First-principles data

Task: estimate the r2SCAN+rVV10 result for the reaction HfCl4 → HfCl3* + Cl* at a full inhibitor layer of benzotriazole (bound by benzotriazole + OH* → C6H4N3* + H2O; 4.2 per nm²), less one molecule per cell, on a-HfO2 slab with 6.7 surface OH per nm² (surface cell area 1.19 nm²) (remark: not checked against measurements; from a constrained structure, not a true saddle; one patch of a glass that a learned potential made; the top may be a constrained point on the way into the layer).
Answer: transition-state energy (relative to the separated reactants) -0.32 eV and shift of the transition-state energy by the inhibitor (inhibited less uninhibited surface, each at its best site) 1.95 eV

Q: What does rev-vdW-DF2//r2SCAN+rVV10 give for the reaction NiCp2 → Ni(C5H5)* + C5H5* (NiCp2 = bis(cyclopentadienyl)nickel) at a full inhibitor layer of butanethiol (bound by BuSH → C4H9S* + ½ H2; 5.6 per nm²), less one molecule per cell, on clean TiN(100) (surface cell area 1.78 nm²) (remark: not checked against measurements; from a constrained structure, not a true saddle; the inhibitors move aside, over an unknown barrier; the reference layer relaxed to a lower form)?
A: The transition-state energy (relative to the separated reactants) is 3.91 eV, the activation barrier (from the adsorbed state) is 4.32 eV and the shift of the transition-state energy by the inhibitor (inhibited less uninhibited surface, each at its best site) is 5.42 eV.

Q: What does rev-vdW-DF2//r2SCAN+rVV10 give for the reaction HfCp(NMe2)3 → Hf(C5H5)(NMe2)2* + NMe2* (HfCp(NMe2)3 = (cyclopentadienyl)tris(dimethylamido)hafnium) at a full inhibitor layer of 1-octanethiol (bound by OctSH → C8H17S* + ½ H2; 5.7 per nm²) on clean (0001) facet of Ru (surface cell area 1.57 nm²) (remark: not checked against measurements; a structure isn't fully relaxed; a surface atom is drawn up, over an unknown barrier; from a constrained structure, not a true saddle; the inhibitors move aside, over an unknown barrier)?
A: The transition-state energy (relative to the separated reactants) is 7.73 eV, the activation barrier (from the adsorbed state) is 8.17 eV and the shift of the transition-state energy by the inhibitor (inhibited less uninhibited surface, each at its best site) is 9.50 eV.

Q: What does rev-vdW-DF2//r2SCAN+rVV10 give for the reaction C6H9* + H2O → BuCCH + OH* at a full inhibitor layer of 1-hexyne (bound by BuCCH → C6H9* + ½ H2; 6.1 per nm²) on clean (111) facet of Cu (surface cell area 1.48 nm²) (remark: r2SCAN+rVV10 missed its lab check on layers' densities and losses)?
A: The transition-state energy (relative to the separated reactants) is 0.73 eV and the reaction energy (from the separated reactants to the adsorbed products) is 0.21 eV.

Task: estimate the optB88-vdW//r2SCAN+rVV10 result for the reaction [C5H14NSi]* + Y(MeCp)3 → MeCp* + [C5H14NSi]Y(MeCp)2* (Y(MeCp)3 = tris(methylcyclopentadienyl)yttrium) at a full inhibitor layer of (dimethylamino)trimethylsilane (bound by SiMe3(NMe2) → SiC5H14N* + ½ H2; 2.0 per nm²) on clean (110) facet of W (surface cell area 1.48 nm²) (remark: not checked against measurements; from a constrained structure, not a true saddle).
Answer: transition-state energy (relative to the separated reactants) 0.93 eV and activation barrier (from the adsorbed state) 1.92 eV